formula & space group & method & result \\
\hline
Hf2Ni & I4/mcm & r2SCAN meta-GGA & ε2 at 0.5 eV excluding the intraband (Drude) term 136; ε2 at 0.75 eV excluding the intraband (Drude) term 92; ε2 at 1 eV excluding the intraband (Drude) term 62; ε2 at 1.25 eV excluding the intraband (Drude) term 43; ε2 at 1.5 eV excluding the intraband (Drude) term 32; ε2 at 2 eV excluding the intraband (Drude) term 20 \\
CrFe2 intermetallic & I4/mmm & r2SCAN meta-GGA & ε2 at 0.5 eV excluding the intraband (Drude) term 38; ε2 at 0.75 eV excluding the intraband (Drude) term 45; ε2 at 1 eV excluding the intraband (Drude) term 37; ε2 at 1.25 eV excluding the intraband (Drude) term 32; ε2 at 1.5 eV excluding the intraband (Drude) term 29; ε2 at 2 eV excluding the intraband (Drude) term 23 \\
palladium indium germanide Pd6InGe & P4/mmm & r2SCAN meta-GGA & ε2 at 3 eV excluding the intraband (Drude) term 13; ε2 at 5 eV excluding the intraband (Drude) term 5.5 \\
TaCuZn & I4mm & r2SCAN meta-GGA & ε2 at 3 eV excluding the intraband (Drude) term 15; ε2 at 5 eV excluding the intraband (Drude) term 12 \\
gadolinium gold aluminum germanide GdAuAl4Ge2 & R-3m & r2SCAN meta-GGA & ε2 at 0.5 eV excluding the intraband (Drude) term 21; ε2 at 0.75 eV excluding the intraband (Drude) term 14; ε2 at 1 eV excluding the intraband (Drude) term 9.3; ε2 at 1.25 eV excluding the intraband (Drude) term 13; ε2 at 1.5 eV excluding the intraband (Drude) term 15; ε2 at 2 eV excluding the intraband (Drude) term 19 \\
Sr3PtAg intermetallic & Cmmm & r2SCAN meta-GGA & ε2 at 0.5 eV excluding the intraband (Drude) term 51; ε2 at 0.75 eV excluding the intraband (Drude) term 43; ε2 at 1 eV excluding the intraband (Drude) term 29; ε2 at 1.25 eV excluding the intraband (Drude) term 22; ε2 at 1.5 eV excluding the intraband (Drude) term 16; ε2 at 2 eV excluding the intraband (Drude) term 8.9 \\
BaMgGa3 & Cmcm & r2SCAN meta-GGA & ε2 at 0.5 eV excluding the intraband (Drude) term 50; ε2 at 0.75 eV excluding the intraband (Drude) term 29; ε2 at 1 eV excluding the intraband (Drude) term 21; ε2 at 1.25 eV excluding the intraband (Drude) term 21; ε2 at 1.5 eV excluding the intraband (Drude) term 19; ε2 at 2 eV excluding the intraband (Drude) term 17 \\
niobium aluminum carbide Nb4AlC3 & P6_3/mmc & r2SCAN meta-GGA & ε2 at 0.5 eV excluding the intraband (Drude) term 39; ε2 at 0.75 eV excluding the intraband (Drude) term 18; ε2 at 1 eV excluding the intraband (Drude) term 10; ε2 at 1.25 eV excluding the intraband (Drude) term 14; ε2 at 1.5 eV excluding the intraband (Drude) term 32; ε2 at 2 eV excluding the intraband (Drude) term 36 \\
HoTl intermetallic & Pm-3m & r2SCAN meta-GGA & ε2 at 3 eV excluding the intraband (Drude) term 10; ε2 at 5 eV excluding the intraband (Drude) term 6.9 \\
MoNi2Rh intermetallic & Pmmn & r2SCAN meta-GGA & ε2 at 3 eV excluding the intraband (Drude) term 28; ε2 at 5 eV excluding the intraband (Drude) term 7.7 \\
monoclinic WP2 & - & r2SCAN meta-GGA & ε2 at 3 eV excluding the intraband (Drude) term 13; ε2 at 5 eV excluding the intraband (Drude) term 21 \\
HfPdAl2 intermetallic & P4/mmm & r2SCAN meta-GGA & ε2 at 0.5 eV excluding the intraband (Drude) term 35; ε2 at 0.75 eV excluding the intraband (Drude) term 32; ε2 at 1 eV excluding the intraband (Drude) term 31; ε2 at 1.25 eV excluding the intraband (Drude) term 30; ε2 at 1.5 eV excluding the intraband (Drude) term 26; ε2 at 2 eV excluding the intraband (Drude) term 17 \\
LaYNiIr intermetallic & Amm2 & r2SCAN meta-GGA & ε2 at 0.5 eV excluding the intraband (Drude) term 36; ε2 at 0.75 eV excluding the intraband (Drude) term 23; ε2 at 1 eV excluding the intraband (Drude) term 33; ε2 at 1.25 eV excluding the intraband (Drude) term 33; ε2 at 1.5 eV excluding the intraband (Drude) term 28; ε2 at 2 eV excluding the intraband (Drude) term 24 \\
zirconium rhodium tin antimonide Zr10RhSnSb4 & I422 & r2SCAN meta-GGA & ε2 at 0.5 eV excluding the intraband (Drude) term 70; ε2 at 0.75 eV excluding the intraband (Drude) term 58; ε2 at 1 eV excluding the intraband (Drude) term 42; ε2 at 1.25 eV excluding the intraband (Drude) term 31; ε2 at 1.5 eV excluding the intraband (Drude) term 24; ε2 at 2 eV excluding the intraband (Drude) term 14 \\
Ir2ZrGa intermetallic & I4/mmm & r2SCAN meta-GGA & ε2 at 3 eV excluding the intraband (Drude) term 23; ε2 at 5 eV excluding the intraband (Drude) term 15 \\
Cu3Ag & Imma & r2SCAN meta-GGA & ε2 at 0.5 eV excluding the intraband (Drude) term 19; ε2 at 0.75 eV excluding the intraband (Drude) term 4.1; ε2 at 1 eV excluding the intraband (Drude) term 1.6; ε2 at 1.25 eV excluding the intraband (Drude) term 0.82; ε2 at 1.5 eV excluding the intraband (Drude) term 0.50; ε2 at 2 eV excluding the intraband (Drude) term 5.8 \\
CuZnGa & Pnma & r2SCAN meta-GGA & ε2 at 0.5 eV excluding the intraband (Drude) term 66; ε2 at 0.75 eV excluding the intraband (Drude) term 45; ε2 at 1 eV excluding the intraband (Drude) term 36; ε2 at 1.25 eV excluding the intraband (Drude) term 24; ε2 at 1.5 eV excluding the intraband (Drude) term 22; ε2 at 2 eV excluding the intraband (Drude) term 17 \\
Pt2Cu2Au3 intermetallic & P-1 & r2SCAN meta-GGA & ε2 at 0.5 eV excluding the intraband (Drude) term 65; ε2 at 0.75 eV excluding the intraband (Drude) term 38; ε2 at 1 eV excluding the intraband (Drude) term 34; ε2 at 1.25 eV excluding the intraband (Drude) term 30; ε2 at 1.5 eV excluding the intraband (Drude) term 26; ε2 at 2 eV excluding the intraband (Drude) term 18 \\
lanthanum nickel tin germanide LaNi2SnGe & P4/nmm & r2SCAN meta-GGA & ε2 at 0.5 eV excluding the intraband (Drude) term 60; ε2 at 0.75 eV excluding the intraband (Drude) term 36; ε2 at 1 eV excluding the intraband (Drude) term 23; ε2 at 1.25 eV excluding the intraband (Drude) term 18; ε2 at 1.5 eV excluding the intraband (Drude) term 15; ε2 at 2 eV excluding the intraband (Drude) term 14 \\
TiCu4Au intermetallic & F-43m & r2SCAN meta-GGA & ε2 at 3 eV excluding the intraband (Drude) term 15; ε2 at 5 eV excluding the intraband (Drude) term 5.6 \\
ordered Hf0.25Ti0.75N & Cmmm & r2SCAN meta-GGA & ε2 at 3 eV excluding the intraband (Drude) term 1.7; ε2 at 5 eV excluding the intraband (Drude) term 6.1 \\
Zr8O3N & C2/m & r2SCAN meta-GGA & ε2 at 3 eV excluding the intraband (Drude) term 12; ε2 at 5 eV excluding the intraband (Drude) term 8.0 \\
Y2Ag2Sn intermetallic & P4/mbm & r2SCAN meta-GGA & ε2 at 3 eV excluding the intraband (Drude) term 14; ε2 at 5 eV excluding the intraband (Drude) term 4.9 \\
barium scandium oxide BaScO3 & Pm-3m & r2SCAN meta-GGA & ε2 at 3 eV excluding the intraband (Drude) term 0.04; ε2 at 5 eV excluding the intraband (Drude) term 0.01 \\